{"compound": "neutral Ba atom interacting with a neutral Ir atom in vacuum", "system": "zero of energy at infinitely separated atoms, lowest electronic state obtained", "method": "scalar-relativistic PBE0", "remark": "not checked against measurements", "interatomic potential energy U(r) at r = 0.9 Å [eV]": 531.6, "interatomic potential energy U(r) at r = 1 Å [eV]": 330.3, "interatomic potential energy U(r) at r = 1.1 Å [eV]": 205.3}
{"compound": "neutral Mn atom interacting with a neutral Sr atom in vacuum", "system": "zero of energy at infinitely separated atoms, lowest electronic state obtained", "method": "scalar-relativistic ωB97M-V", "remark": "not checked against measurements", "interatomic potential energy U(r) at r = 0.25 Å [eV]": 9805.1, "interatomic potential energy U(r) at r = 0.3 Å [eV]": 6501.9, "interatomic potential energy U(r) at r = 0.35 Å [eV]": 4349.3, "interatomic potential energy U(r) at r = 0.4 Å [eV]": 2989.6, "interatomic potential energy U(r) at r = 0.45 Å [eV]": 2139.3, "interatomic potential energy U(r) at r = 0.5 Å [eV]": 1573.4}
{"compound": "neutral B atom interacting with a neutral Tl atom in vacuum", "system": "zero of energy at infinitely separated atoms, lowest electronic state obtained", "method": "scalar-relativistic Hartree-Fock", "remark": "not checked against measurements; lacks spin-orbit coupling, which matters here", "interatomic potential energy U(r) at r = 0.8 Å [eV]": 139.1, "interatomic potential energy U(r) at r = 0.9 Å [eV]": 86.60, "interatomic potential energy U(r) at r = 1 Å [eV]": 55.56, "interatomic potential energy U(r) at r = 1.1 Å [eV]": 36.45, "interatomic potential energy U(r) at r = 1.2 Å [eV]": 24.22, "interatomic potential energy U(r) at r = 1.3 Å [eV]": 16.13}
{"compound": "neutral He atom interacting with a neutral Fe atom in vacuum", "system": "zero of energy at infinitely separated atoms, lowest electronic state obtained", "method": "scalar-relativistic r2SCAN", "remark": "not checked against measurements", "interatomic potential energy U(r) at r = 0.25 Å [eV]": 754.6, "interatomic potential energy U(r) at r = 0.3 Å [eV]": 492.2, "interatomic potential energy U(r) at r = 0.35 Å [eV]": 331.6, "interatomic potential energy U(r) at r = 0.4 Å [eV]": 230.4, "interatomic potential energy U(r) at r = 0.45 Å [eV]": 164.8, "interatomic potential energy U(r) at r = 0.5 Å [eV]": 121.0}